Calculated properties

| Formula | Symmetry | Theory | Result |
|---|---|---|---|
| TaVW₂ intermetallic | F-43m, No. 216 | r2SCAN | mean Bader basin volume (Ta) 15.3 Å³; mean Bader basin volume (V) 10.8 Å³; mean Bader basin volume (W) 18.4 Å³ |
| MgFeV(P2O7)2 | P1 | r2SCAN+U | mean Bader basin volume (Mg) 5.1 Å³; mean Bader basin volume (Fe) 8.7 Å³; mean Bader basin volume (V) 8.0 Å³; mean Bader basin volume (P) 2.8 Å³; mean Bader basin volume (O) 15.7 Å³ |
| zinc beryllium sulfide Zn₃BeS₄ | R3m, No. 160 | r2SCAN | mean Bader basin volume (Zn) 12.7 Å³; mean Bader basin volume (Be) 2.3 Å³; mean Bader basin volume (S) 26.4 Å³ |
| K₂RuO₃(OH)₂ | P2₁2₁2₁, No. 19 | r2SCAN | mean Bader basin volume (K) 19.4 Å³; mean Bader basin volume (Ru) 11.3 Å³; mean Bader basin volume (O) 17.0 Å³; mean Bader basin volume (H) 2.0 Å³ |